Simulation summary

| compound | system | method | energy relative to the unstrained structure [meV per atom] | uniaxial normal stress (compression negative) [GPa] |
|---|---|---|---|---|
| NiAs-type SnIr | uniaxial ε_[1-100] = +4.5%, ε⊥ = 0 | PET-OMat-S (machine-learned potential) | 21.66 | 7.577 |